First-principles data

We ran r2SCAN on Sc_Ga–N_i in gallium mononitride (GaN) (charge -1, atom: Sc with 5 N at 1.99 to 2.12 Å, part of the defect) and found that its ground-state q_Bader(Sc) is 1.83 e.